DFT results

CaB2C2 (I4/mcm), interstitial H; r²SCAN, against HSE06's band edges; interstitial hydrogen's acceptor level above the valence-band top 1.00 eV
AgI-IV, interstitial H; r²SCAN+rVV10, against HSE06's band edges; interstitial hydrogen's acceptor level above the valence-band top 1.38 eV